Computed values

[r2SCAN] Au2AgLiNa2C6 (C2, #5) (remark: doubtful): CBM effective mass = 0.34 m_e
[PBEsol] Zn4CdS4Te (R3m, #160): minimum optical phonon frequency ω_min at the Γ point (imaginary modes negative) = 32.86 cm⁻¹
[rSCAN] PtNi4Al5 (P4/mmm): calculated electronic band gap = 0.00 eV
[MACE-MPA-0 (machine-learned potential)] PdSe2F (C2221, #20), +2% uniaxial deformation along [100]: elastic strain energy = 0.581 meV/atom, longitudinal stress in uniaxial tension (+) or compression (−) = 0.455 GPa